DFT results

compound & symmetry & system & theory & remark & result & experiment \\
\hline
trigonal Al1 As2 B1 & P-3m1, trigonal & - & MACE-MPA-0 (machine-learned potential) & - & lowest optical phonon at the zone centre (negative if imaginary) -198.2 cm⁻¹ & - \\
Cs4PtPd & R-3m & - & PBE & - & mean electron mass 0.53 m_e & - \\
rock-salt RbBr & - & ε_biax = +1.5% in the (110) plane & PBE & - & static permittivity 5.9 & unstrained RbBr (Fm-3m): static permittivity 4.86 (298 K) \\
MgZn3O4 & P3m1 & -0.75% biaxial strain in the (10-10) plane & MACE-MPA-0+D3(BJ) (machine-learned potential) & - & energy relative to the unstrained cell 0.744 meV/atom; mean in-plane stress, positive in tension -1.313 GPa & - \\
rhombohedral Al2 O6 Sc1 Y1 & R3, rhombohedral & - & HSE06 & - & calculated smallest direct gap 6.710 eV & - \\
rhombohedral Cs1 F6 In1 Pb2 & R3, rhombohedral & - & SevenNet-0 (machine-learned potential) & - & volume 22.9 Å³/atom & - \\
monoclinic Co2 Fe1 Pd1 & P2/m, monoclinic & - & optB86b-vdW & - & energy of formation 0.07 eV/atom & - \\
CaMgAsI & Pmm2 & +0.5% biaxial strain in the (001) plane & LAK & - & calculated smallest direct gap 1.994 eV & - \\
trigonal Ga1 In1 S1 Se1 & P3m1, trigonal & ε_biax = -1.5% in the (0001) plane & HSE06@PBE & - & calculated band gap 1.71 eV & - \\
RuCoIrNiSi8 & Pmm2 & - & r2SCAN & doubtful: it includes the strain energy of another functional's geometry & energy of formation -0.41 eV/atom & - \\
orthorhombic Hf2 O6 Pb1 Sn1 & Amm2, orthorhombic & - & r2SCAN & - & mean electron mass 0.35 m_e & - \\
InGaPAs & R3m & +0.75% uniaxial strain along [0001] & GFN1-xTB (tight binding) & - & energy relative to the unstrained cell 0.412 meV/atom; uniaxial stress, positive in tension 0.717 GPa & - \\